Computed values

At the r2SCAN meta-GGA level, the Pt3Bi/amorphous ZrO2 interface (remark: a learned potential made the glass; this method failed a lab check: effective work function on HfO₂) shows an effective work function of 4.546 eV.
At the r2SCAN meta-GGA level, the crystalline Al3W/amorphous HfO2 interface, with 4.5 interfacial O atoms per nm² (remark: a learned potential made the glass; this method failed its lab check) shows an effective work function of 3.599 eV.
According to r2SCAN meta-GGA, AgFe on amorphous HfO2 (remark: a learned potential made the glass; this method failed a lab check: effective work function on HfO₂) has an effective work function of 3.977 eV.
At the r2SCAN meta-GGA level, crystalline TaWN2 on amorphous HfSiO4 with 4.5 O/nm² between them (remark: a learned potential made the glass; this method failed its lab check) shows an effective work function of 5.074 eV.